First-principles data

With optB88-vdW//r2SCAN+rVV10, we obtain for the reaction C2H5S* → C2H4 + SH* at a full inhibitor layer of ethanethiol (bound by EtSH → C2H5S* + ½ H2; 6.3 per nm²) on Ru(0001) (clean surface) (1.57 nm² supercell) (remark: r2SCAN+rVV10 missed its lab check on layers' densities and losses) an energy change of reaction, with the products still adsorbed of 1.01 eV, a ΔE_rxn to the separated products of 1.34 eV and a product desorption energy of 0.33 eV.